DFT results

vdW-DF2 gives aniline adsorbed on bare θ-TaN(0001), ending in Ta (coverage 1.12 × 10¹⁴ cm⁻², molecular state) (remark: the surface is metastable, as it has a lower form) a shortest C_ads–Ta_surf bond distance of 2.20 Å.